According to DFT-r2SCAN, orthorhombic Mg₂PdAg₅ intermetallic (space group Pbam, orthorhombic) has a hyperbolic bandwidth of 0.00 eV and an average interband ε₂ between 800 and 2500 nm of 21.
At the r²SCAN+rVV10 shifted to the HSE06 gap level, monoclinic rubidium lithium ruthenium bromide (Rb₂LiRuBr₆) (space group C2/m, monoclinic) shows a calculated E_onset − Eg of 0.12 eV, a direct-transition absorption onset at α = 10 × 10⁴ cm⁻¹ of 3.49 eV, an α at 589 nm (direct transitions only) of 3.0 per μm and a theoretical maximum power conversion efficiency of a 0.5 μm thick solar cell from direct absorption of 13.0 %.
At the DFT-r2SCAN level, cubic lithium nickel germanide (Li₃Ni₄Ge₄) (space group I-43m, cubic) shows an electronic DOS at the Fermi energy of 0.36 per eV per atom.
According to r²SCAN+U+rVV10, rhombohedral B₂GeNi₂O₆ (space group R-3, rhombohedral) has a me* of 12.00 m_0.
According to DFT-r2SCAN, trigonal Fe₇ZnAl₄ intermetallic (space group P-3m1, trigonal) has a logarithmic volume derivative of the magnetic moment of 0.89 and a bulk modulus B of 133 GPa.
According to DFT-r2SCAN, tetragonal VPt₂Au intermetallic (space group P4/mmm, tetragonal) has a modulus of rigidity of 63.8 GPa, a modulus of elasticity of 173 GPa, a Poisson ratio (ν) of 0.35, a crystal density of 17.2 g cm⁻³, a bulk modulus B of 195 GPa and a universal anisotropy index A^U of 0.66.
At the DFT-r2SCAN level, Ca3Ni2Ga4 (space group C2/m) shows a distance between the nearest nickel and gallium atoms of 2.36 Å, a distance between the nearest calcium and nickel atoms of 3.03 Å and a distance between the nearest calcium and gallium atoms of 3.08 Å.
According to DFT-HSE06, Mn2PdTe4 (space group C2/m) has a calculated E_gap of 0.00 eV.